| crystal | space group | case | theory | remark | result |
|---|---|---|---|---|---|
| amorphous-phase InGaZnO4 | - | O atom (neighbours Zn at 1.94 Å (which has 5 O), Ga at 1.95 Å (5 O), Ga at 2.02 Å (5 O), Zn at 2.08 Å (5 O)), defect-free, quenched sample 6, 1 eV broadening, energy scale calibrated to ZnO's measured peak | r2SCAN with half a core hole | such values missed their lab check; a learned potential made the glass | O K-edge absorption onset at a cross section of 0.25 Mb 532.63 eV; O K-edge XAS centroid (528–548 eV) 539.51 eV; oxygen K-edge absorption peak energy (1st of 2 peaks) 535.1 eV; position of the 2nd of 2 oxygen K-edge absorption peaks 541.3 eV |
| clean Cu(111) | - | tricarbonyl(trimethylenemethane)ruthenium adsorbed on a full inhibitor layer of ethanol (bound by EtOH → C2H5O* + ½ H2; 4.7 per nm²), less one molecule per cell,, 1.48 nm² cell | transition-state theory on optB88-vdW//r2SCAN+rVV10 | not checked against measurements; the inhibitors move aside, over an unknown barrier; with estimated vibrations | activation energy of non-dissociative desorption at 250 °C (Arrhenius) 0.64 eV; lg(k_des/s⁻¹), molecular desorption, T = 150 °C 9.9; lg(k_des/s⁻¹), molecular desorption, T = 250 °C 11.4; lg(k_des/s⁻¹), molecular desorption, T = 350 °C 12.3 |
| monoclinic ZrO2 | P21/c, no. 14 | nearest-neighbor H_i–C_O pair, charge -1, on the O site with 4 Zr at 2.15 to 2.27 Å | r2SCAN | - | Bader charge on a single Zr atom at 2.1 Å from the defect centre 2.53 e; Zr Bader charge (mean of 2 atoms, 2.2 Å from defect centre) 2.56 e; O Bader charge (mean of 3 atoms, 2.5 Å from defect centre) -1.32 e; Bader charge on a single O atom at 2.7 Å from the defect centre -1.36 e; Bader charge on a single Zr atom at 2.8 Å from the defect centre 2.58 e; Bader charge on a single O atom at 2.8 Å from the defect centre -1.30 e |
| sublimation Zr2(NMe2)8(s) → Zr2(NMe2)8(g) | - | molecular crystal, space group C2/c, 2 formula units per primitive cell, hypothetical packing copied from the Hf analogue | PBE0-D4//rev-vdW-DF2 | the same calculation in rev-vdW-DF2 missed its lab check on differences between like compounds | electronic sublimation energy (no vibrational corrections) 112.9 kJ mol⁻¹; latent heat of sublimation at 298 K 109.9 kJ mol⁻¹; D4 London dispersion contribution to the sublimation energy (no vibrations) 132.4 kJ mol⁻¹ |
| gas-phase reaction YMeCl2 → YCl2 + Me | - | - | PBE0-D3(BJ) | not checked against measurements | enthalpy of bond dissociation at 298 K 274.7 kJ mol⁻¹; reaction entropy ΔS_r (298 K, 1 bar) 134 J/(mol K) |
| clean Ru(0001) | - | reaction AlMe3 → C3H8Al* + H* (by C-H scission; AlMe3 = trimethylaluminium) at a full inhibitor layer of butanethiol (bound by BuSH → C4H9S* + ½ H2; 5.7 per nm²), 1.57 nm² cell | r2SCAN+rVV10 | other bonds change too; the inhibitors move aside, over an unknown barrier | d(C–H) of the reacting pair at the TS 1.70 Å; d(H–Ru) of the reacting pair at the TS 2.86 Å; d(C–Ru) of the reacting pair at the TS 2.06 Å |
| Si–N bond scission by aqueous HF/CH3COOH in the SiN_x model cluster Si(NHSiH3)2(OH)-NHSiH3 | - | 3 further explicit waters, etchant at 1 mol/L, its parts already together, an alternative to the lowest path found, associative path | ωB97M-V/SMD//B3LYP-D4 | this method missed its lab check; ωB97M-V's Si-N barriers are far below those from measured etch rates | overall free-energy barrier ΔG‡ (25 °C, largest climb from the reactants or any earlier minimum) 33.0 kJ mol⁻¹ |
| interstitial O2 molecule in a-InGaZnO of composition In:Ga:Zn = 2:1:1 | - | at a site beside a void where it rests at charge 0 as a triplet O2 molecule, with O bonded to In at 2.61 Å, and O bonded to Zn at 2.30 Å | HSE06 | a learned potential made the glass; not checked against measurements, and a related check on crystals missed; one site in one model; includes a lasting rearrangement of the glass | transition level (0/2−) below E_c 0.84 eV; acceptor level (0/1−) below E_c 1.00 eV; double acceptor level (1−/2−) below E_c 0.67 eV |
| WSi2 | I4/mmm, no. 139 | nickel diffusion by exchange with a vacancy, on W's site, paired with a vacancy of W | r2SCAN | not checked against measurements; an upper bound; activation energies built on it missed their lab check | E_m in the (001) plane 6.87 eV; upper bound on the barrier to 3D long-range migration, E_m 7.24 eV; highest saddle-point energy for solute jumps, relative to the most stable solute–vacancy pair 2.87 eV |
| SiH2(NMe2)2 adsorbed on α-cristobalite SiO2(101) with 2.4 OSiMe3 and 2.4 OH per nm² | - | coverage 0.61 per nm², intact | RPBE-D3//r2SCAN+rVV10 | not checked against measurements; distant slab atoms move, so it may depend on the cell's size; one of several forms of this termination | adsorbate binding energy E_b (more negative = stronger binding) -0.59 eV |
| two-atom system of uncharged Fe and Cs in free space | - | lowest electronic state found, positive if the Cs end is positive | scalar-relativistic r2SCAN | - | electric dipole moment at an internuclear distance of 0.3 Å 1.82 D; electric dipole moment at an internuclear distance of 0.35 Å 0.89 D; electric dipole moment at an internuclear distance of 0.4 Å -0.33 D; electric dipole moment at an internuclear distance of 0.45 Å -0.27 D; electric dipole moment at an internuclear distance of 0.5 Å -0.50 D; electric dipole moment at an internuclear distance of 0.6 Å 0.41 D |
| one Ir adatom on free-standing monolayer h-BN with a tetravacancy (one N and its three neighbours removed) whose 6 rim atoms each hold one H | - | where it lands | r2SCAN+rVV10 | - | net atomic charge of Ir from Bader analysis -0.08 e; Hirshfeld magnetic moment of Ir 0.87 μB; spin moment of the whole cell (N↑ − N↓) 1 μB; nearest-neighbour Ir–N distance 2.02 Å; nearest-neighbour Ir–B distance 2.25 Å |
| a Se vacancy near the interface of amorphous HfO2 on monolayer WSe2 | - | 1.6 Å into the monolayer WSe2 from interface 2, at a site bonded to 3 W | HSE06+D3(BJ) | one site in one model; this method missed its lab check | spacing of the (q/q−1) and (q+1/q) charge transition levels, U_eff = ε(q/q−1) − ε(q+1/q), at q = -1 0.52 eV |
| polar orthorhombic (Pca21) ZrO2 with Ti on 6.25% of the cation sites | - | (111) film at -1% biaxial strain, one quasi-random Zr30Ti2O64 cell, lowest unconstrained path found for polarization reversal in 32 formula units | LDA | not checked against measurements | ferroelectric switching barrier 30.1 meV per formula unit |
| HfO2 | Pca21, no. 29 | point defect Al_i, with the pure elements as reservoirs | rev-vdW-DF2 with HSE06 band edges | a lower state may be missing; not checked against measurements | E_form (E_F at midgap) 1.25 eV; thermodynamically stable charge state at E_F = E_VBM + E_g/2 3 e |
| diamond cubic Si | - | nearest-neighbor H_i–Al_Si pair, in its lowest form at each charge | DD-r2SCAN | - | lowest principal elastic dipole moment at charge 0 (positive sign: defect expands the lattice) 6.4 eV; P_2 (q = 0), elastic dipole tensor eigenvalue with P_1 ≤ P_2 ≤ P_3 (positive for expansion) 7.5 eV; largest eigenvalue of the defect force-dipole tensor at charge 0 (positive when the defect expands the lattice) 8.5 eV |
| TaB2 | P6/mmm, no. 191 | copper hopping between interstitial positions | RPBE on r2SCAN geometries | not checked against measurements | migration energy for three-dimensional diffusion 3.42 eV; formation energy of the highest transition state for Cu migration, referenced to bulk Cu 9.15 eV; true interstitial energy above the ground-state configuration on a host lattice site 3.13 eV; interstitial migration energy E_m along a path that never takes a substitutional site 0.28 eV |
| gaseous GaH2 | - | - | ωB97M-V//PBE0-D3(BJ) | - | spin multiplicity of the ground state 2 |
| amorphous Si2N2O | - | reaction Si-N + HF → Si-F + H-N of one molecule with one Si-N bond, mean over 3 typical bonds | rev-vdW-DF2 on r2SCAN+rVV10 geometries | barely checked against measurements; a learned potential made the glass; probably about 0.2 eV too low, to judge by coupled cluster on molecules; many such bonds gave no path; at some sites the attacked bond doesn't fully break | ΔE‡ (relative to the separated gas molecule and glass) 1.46 eV; barrier height from the molecule's lowest-energy configuration adjacent to the bond 1.83 eV |
| graphite(0001) surface | - | one impact of a neutral 48 eV Ar atom, incident along the normal, on a line that passes 0.08 Å from C at the top and 1.36 Å from C at the top, slab at 0 K, depths below the host's highest atom, negative above it | r2SCAN molecular dynamics | one trajectory, not a mean | depth of the incident particle at 38.5 fs -0.15 Å; depth of the incident particle at 80.7 fs -0.20 Å; depth of the incident particle at 93.7 fs -0.77 Å; depth of the incident particle at 105.2 fs -1.47 Å; depth of the incident particle at 125.3 fs -2.76 Å; depth of the incident particle at 135.3 fs -3.41 Å |
| bare Ir(111) | - | C atom (bonded to O and Co, and to 3 Ir of the surface) of intact adsorbed CoCp(CO)2, coverage 0.98 per nm² | r2SCAN+rVV10 | partly dissociated, with a bond stretched by over 18%; at best metastable, as a reacted form is lower | C-O bond distance 1.27 Å; C-Co bond distance 1.93 Å; shortest C–Ir_surf bond distance 2.11 Å; longest C–Ir(surf) bond length 2.53 Å; Δz above the uppermost heavy atom of the adsorbate-free surface 1.6 Å |
| gaseous W(CO)5(N2)⁻ | - | doublet, in loosely held pieces, anion of: pentacarbonyl(dinitrogen)tungsten | ωB97X-D3(BJ) | - | zero-point vibrational energy (ZPVE) 1.263 eV |
| dissociation of adsorbed Ti(NH3)F3 into adsorbed Ti(NH3)F2 and F on the N/Ti-terminated TiN(100) surface | - | - | rev-vdW-DF2 | this method missed its lab check | activation energy (E_a) relative to the adsorbed reactant state 1.09 eV |
| clean (110)-oriented NiAl surface | - | surface Al atom (bonded to 6 Ni and 2 Al, and to N of the adsorbate; 0.3 Å above the adsorbate-free surface's top heavy atom) beside intact adsorbed NMe3, coverage 1.08 per nm² | r2SCAN ΔSCF on r2SCAN+rVV10 geometries | its lab check passed, but had no case like this | aluminum 2p3/2 core-electron binding energy shift (ΔCEBE) from the same level in the substrate 0.29 eV; Al 2p3/2 initial-state shift vs. the substrate line 0.46 eV; final-state contribution to the Al 2p3/2 core-level shift relative to the substrate peak -0.17 eV |
| (11-20) 180° domain wall in wurtzite Ga0.683Sc0.317N | - | the armchair inversion boundary, one random arrangement of 240 sites | r2SCAN on r2SCAN+rVV10 geometries | not checked against measurements | σ_DW 261 mJ/m²; mean E_b for domain wall motion by one step, wall kept flat 180 mJ/m² |
| 3C polytype of SiC (F-43m) with phosphorus substituting for 3.12% of the silicon at a dopant density of 1.5×10²¹ cm⁻³ | - | periodic array of neutral dopants, at the undoped r2SCAN lattice, no spin-orbit coupling | HSE06 on r2SCAN geometries | this method missed its lab check | optical effective mass of the undoped host in the rigid-band approximation at the same electron concentration 0.362 m_e; unscreened ħω_p (undoped host, rigid bands, same electron concentration) 2.40 eV |
| amorphous Si-O-C network in which 9% of the atoms are C and none are H (model stoichiometry Si42C10O64) | - | one He atom, at one cell's lowest site, centred 3.01 Å from the nearest atom of the undisturbed glass, closest contact He to O 3.01 Å | PBE0-D3(BJ) on r2SCAN+rVV10 geometries | not checked against measurements; the glass is a bond-switching model | solution energy E_sol (gas-phase reference, negative = bound) -0.05 eV |
| O adsorbed on fluorite-type AuAl2(110) (one atom per surface cell) | - | 153 Å² surface cell | r2SCAN + Boltzmann transport | this method missed its lab check on pure metals; the bare face reconstructs in this cell | diffuse scattering fraction 1 - p (0 for specular scattering) 0.456; one surface's contribution to (ρ − ρ_0)d in a thick film, averaged over all current directions 8.10 μΩ cm nm; excess resistivity × film thickness per surface, thick-film limit, for current flow along [1-10] 7.35 μΩ cm nm; excess resistivity × film thickness per surface, thick-film limit, for current flow along [001] 8.84 μΩ cm nm; per-defect diffuse scattering cross section 26.4 Å²; resistivity-thickness product increment from surface defects, per unit areal density (1 nm⁻²), referenced to the clean surface 4.69 μΩ cm nm |
| gaseous cod | - | name: 1,5-cyclooctadiene | binary-encounter-Bethe (BEB) theory on Hartree-Fock orbitals with an ωB97M-V threshold | not checked against measurements | total cross section for ionization by electron impact at 70 eV 19.0 Å²; total cross section for ionization by electron impact at 100 eV 18.5 Å²; total cross section for ionization by electron impact at 200 eV 14.6 Å²; total cross section for ionization by electron impact at 500 eV 8.55 Å²; total cross section for ionization by electron impact at 1000 eV 5.17 Å² |
| a-Al2O3/a-InGa3Zn2O8 interface with a nearby oxygen vacancy | - | 0.3 Å into the amorphous InGa3Zn2O8 from interface 1, total charge 0, reaction: the O vacancy + H2 → 2 H on its cations | HISS | one path at one site in one model; not checked against measurements | ΔE_IS vs. neutral site + H2(g) 0.41 eV; transition-state energy relative to the isolated neutral site and gas-phase H2 1.95 eV |
| gas-phase reaction Si(nPr)(NMe2)3 → Si(NMe2)3 + nPr | - | - | a collision-limit estimate on PBE0-D3(BJ) | not checked against measurements | upper limit of log10 k∞ (k∞ in s⁻¹) at 200 °C -17.8; upper limit of log10 k∞ (k∞ in s⁻¹) at 300 °C -11.0; upper limit of log10 k∞ (k∞ in s⁻¹) at 400 °C -6.2 |
| the gas-phase dissociation MoCl2Br2⁺ → MoCl2Br + Br⁺ | - | - | ωB97M-V//ωB97X-D3(BJ) | not checked against measurements | ΔE_diss(0 K) 5.55 eV |